Calculated properties

triclinic Co3RhAg2Cu2 (P1) by MACE-MPA-0 (machine-learned potential) → S-wave velocity of the polycrystalline material 2.206 km/s, θ_D^el 310.1 K